DFT results

CaHgO2 [P63/mmc] by HSE06 → theoretical E_g^dir 3.96 eV